First-principles data

| Crystal | Symmetry | System | Functional | Remark | Surface energy γ [J/m2] |
|---|---|---|---|---|---|
| Ga2AlN3 | Cmc21 | (110) surface | r2SCAN+rVV10 | - | 2.33 |
| Sr2LaSbO6 | P21/c | (001)-oriented surface | r2SCAN | - | 1.06 |
| cubic Laves phase MgZn2 | - | (311)-oriented surface | r2SCAN | - | 0.97 |
| AuCu3-type YIn3 | Pm-3m | (211) surface | r2SCAN | - | 0.83 |
| BiO2 | C2/c | (001)-oriented surface | r2SCAN+rVV10 | - | 1.01 |
| Zr5In4Al | P4/m | (100)-oriented surface | r2SCAN | - | 1.52 |
| BaNd2ZnO5 | I4/mcm | (112) surface | r2SCAN | - | 1.10 |
| BaMn2Bi2 | P-3m1 | (20-21)-oriented surface | r2SCAN | - | 0.46 |
| CsMgNbO4 | F-43m | (111)-oriented surface | r2SCAN | - | 0.49 |
| Nb3Rh7 | Cmmm | (151)-oriented surface | r2SCAN | - | 2.43 |
| NbBe2 | P63/mmc | (20-21) surface | r2SCAN+rVV10 | - | 2.76 |
| Bi3Sb | R3m | (10-14)-oriented surface | r2SCAN+rVV10 | - | 0.43 |
| GeSi3O8 | P3221 | (10-10) surface | r2SCAN | perhaps lowered by a distortion | 2.05 |
| Sr2GeO4 | P-3m1 | (20-21) surface | r2SCAN | - | 0.88 |
| ZrInAl | I41/amd | (001) surface | r2SCAN+rVV10 | - | 1.25 |
| C14 Ta2Ni3Si | - | (10-12)-oriented surface | r2SCAN | - | 2.84 |
| BiAlTeCl4 | I-4 | (211)-oriented surface | r2SCAN+rVV10 | - | 0.22 |
| AgCd2AlSe4 | I-42m | (102) surface | r2SCAN | - | 0.41 |
| Hf2Zn | I4/mmm | (107)-oriented surface | r2SCAN | - | 1.96 |
| AcFeO3 | Pm-3m | (210) surface | r2SCAN+U | - | 1.43 |
| Sr3MgGeN4 | Pnna | (111)-oriented surface | r2SCAN | - | 1.07 |
| Pr2Th3 | R-3m | (01-15) surface | r2SCAN+rVV10 | - | 1.16 |
| Fe2Co3Ge | P-3m1 | (0001) surface | r2SCAN | - | 2.20 |
| MgCr2V2S8 | Imm2 | (001) surface | r2SCAN | - | 0.32 |